DFT results

1. GeSb2SeTe3, Sn substituting for Sb (Sn_Sb) (next to 6 Te) in a sheet, 12.5% Sn doping: DFT (PBE) (remark: doubtful) work function 4.21 eV
2. cubic boron arsenide (F-43m, cubic), neutral As-on-B antisite defect (As_B), in the boron-rich limit, using a cell of 54 atoms: optB88-vdW (remark: doubtful: it includes the strain energy of another functional's geometry) formation energy 4.49 eV
3. ReMo3S7Te (P3m1, trigonal), neutral vacancy on the S sublattice (V_S) (site 6 of 7), simulation box of 36 atoms: r2SCAN+rVV10 mean outward shift of the defect site's first shell of neighbours 0.015 Å, largest shift of a host atom 0.080 Å
4. Co2SrAs2 (I4/mmm, tetragonal), (101) surface plane, thickness t = 7.5 Å: r2SCAN meta-GGA (remark: doubtful) magnetic moment 0.05 μB per atom
5. InScYN3 (I4mm, tetragonal), neutral vacancy on the Sc sublattice (V_Sc), simulation box of 30 atoms: HSEsol (remark: doubtful: the moment doesn't fit the electron count, so bands are partly filled on this k-mesh) calculated widest gap near the Fermi level 1.716 eV, calculated gap between filled and empty levels 0.000 eV, net spin moment of the cell 2.5 μB, largest spin moment on one atom 0.541 μB
6. WMoTe4 (Pmma), sheet, 2 layers: DFT-LDA ionization energy 5.01 eV
7. NiCoSi2 (Pmc2_1, orthorhombic), (010) surface plane, thickness t = 17.2 Å: SevenNet-l3i5 (machine-learned potential) surface energy 2.66 J/m²
8. Si2GeSn (P-4m2, tetragonal), neutral Ge-on-Sn antisite defect (Ge_Sn), pure-element reservoirs, 32-atom supercell: MACE-MPA-0 (machine-learned potential) formation energy -0.23 eV